crystal	symmetry	method	remark	alloy formation enthalpy from the P-4m2 parent compounds Ba2Au5As3 and Ba2Au5Sb3 [meV per atom]
Ba2Au5Sb2As	No. 115	r²SCAN	doubtful: the cell and its end members may not have kept one structure	-37.26